Simulation summary

Formula & Symmetry & Functional & Result & expt. \\
\hline
Y2O2Te (yttrium oxytelluride) & I4/mmm & r²SCANh & calculated smallest direct band-gap energy Eg,dir 3.28 eV; calculated band gap including spin-orbit coupling 1.88 eV; crystal density 5.86 g/cc; ΔE vs. competing phases -111 meV/atom & - \\
Zn4Al13O22(NO2)2F & P-1 & HSE & calculated smallest direct band-gap energy Eg,dir 3.25 eV & - \\
Na2MgGeTe4 & I-4 & HSE & calculated smallest direct band-gap energy Eg,dir 2.17 eV & - \\
cubic caesium potassium antimonide & - & HSE & calculated smallest direct band-gap energy Eg,dir 1.77 eV & band gap 1.0 eV (cubic, p-type photocathode) \\
Lu4HfO8 & Cmc21 & PBE0 & calculated smallest direct band-gap energy Eg,dir 6.35 eV; crystal density 8.38 g/cc; ΔE vs. competing phases 37 meV/atom & - \\
Cu2HgGeTeS3 & Cm & HSE & calculated smallest direct band-gap energy Eg,dir 0.88 eV & - \\
CaScAsF2 & P3m1 & HSEsol & calculated smallest direct band-gap energy Eg,dir 2.50 eV; calculated band gap including spin-orbit coupling 2.04 eV; crystal density 3.98 g/cc; ΔE vs. competing phases 230 meV/atom & - \\
SbPO4 (antimony orthophosphate) & P21/m & HSE & calculated smallest direct band-gap energy Eg,dir 5.82 eV & - \\